First-principles data

[r2SCAN] (110)-oriented CoH6LaSr surface (space group F-43m), film 5.1 angstroms in thickness: density of electronic states g(E) within roughly 0.2 eV on either side of the Fermi level = 0.268 states/eV per atom, spin polarisation in the vicinity of the Fermi level = 99.96 %, maximum local spin moment = 0.873 μB
[r²SCAN+SOC] (10-11)-oriented In4IrRh2 surface (space group R-3m), film 11.5 angstroms in thickness: density of electronic states g(E) within roughly 0.2 eV on either side of the Fermi level = 0.575 states/eV per atom
[r²SCAN+D3(BJ)+SOC] Pt2Se3Te (space group Pm), sheet, 3 layers: density of electronic states g(E) within roughly 0.2 eV on either side of the Fermi level = 0.185 states/eV per atom
[r2SCAN] AlCoRh2, thin film exposing the (11-20) face, around 8 angstroms thick, outermost aluminum swapped out for nickel: density of electronic states g(E) within roughly 0.2 eV on either side of the Fermi level = 0.962 states/eV per atom, spin polarisation in the vicinity of the Fermi level = -24.55 %, maximum local spin moment = 2.093 μB
[PBEsol] (100)-oriented Fe3Ir surface (space group Pmmn), film 6.0 angstroms in thickness (remark: doubtful): density of electronic states g(E) within roughly 0.2 eV on either side of the Fermi level = 1.334 states/eV per atom, spin polarisation in the vicinity of the Fermi level = 1.78 %, maximum local spin moment = 2.162 μB
[r²SCAN+rVV10] (100)-oriented B2CoLaRu surface (space group I-4m2), film 9.4 angstroms in thickness: density of electronic states g(E) within roughly 0.2 eV on either side of the Fermi level = 0.455 states/eV per atom
[vdW-DF3-opt2] (10-11)-oriented Au2In2Sn surface (space group P-3m1), film 10.1 angstroms in thickness: density of electronic states g(E) within roughly 0.2 eV on either side of the Fermi level = 0.454 states/eV per atom
[r²SCAN+SOC] V4Mo (space group R-3m), (0001) surface, 13.0 Å film: density of electronic states g(E) within roughly 0.2 eV on either side of the Fermi level = 1.498 states/eV per atom
[PBEsol] (11-20)-oriented C2InSSc4 surface (space group P-6m2), film 6.7 angstroms in thickness: density of electronic states g(E) within roughly 0.2 eV on either side of the Fermi level = 0.301 states/eV per atom
[r2SCAN] AuPt2Y3Zn3, thin film exposing the (10-10) face, around 13 angstroms thick, outermost yttrium swapped out for lanthanum: density of electronic states g(E) within roughly 0.2 eV on either side of the Fermi level = 0.679 states/eV per atom
[PBEsol] (11-20)-oriented BiInN2Sc4 surface (space group P-6m2), film 6.6 angstroms in thickness: density of electronic states g(E) within roughly 0.2 eV on either side of the Fermi level = 0.784 states/eV per atom
[LDA] (010)-oriented AgCu2GaS4 surface (space group Pmn21), film 12.7 angstroms in thickness: density of electronic states g(E) within roughly 0.2 eV on either side of the Fermi level = 0.737 states/eV per atom